{"formula": "bare (111)-oriented rhodium surface", "case": "surface Rh atom (bonded to H and 9 Rh, and to Si of the adsorbate; 0.1 Å above the adsorbate-free surface's top heavy atom; one of 6 alike) beside reacted trisilylamine (split into H3NSi3 (on Rh) and 6 × H (on Rh)), coverage = 1.01/nm2", "xc": "RPBE ΔSCF on r²SCAN+rVV10 geometries", "remark": "its lab check passed, but had no case like this; other products may be lower", "Rh 3d5/2 core-level binding energy relative to EF (calibrated against one experimental peak) [eV]": 307.10, "ΔBE(Rh 3d5/2) vs. the substrate peak [eV]": -0.12}